- Gd11 In9 Ni4 [Cmmm]: r2SCAN (remark: the magnetic order is undecided) net magnetic moment μ 1.0 μB per atom
- O48 Sb1 Sc11 W12 [P2/m]: r2SCAN+U (remark: the magnetic order is undecided) net magnetic moment μ 0.2 μB per atom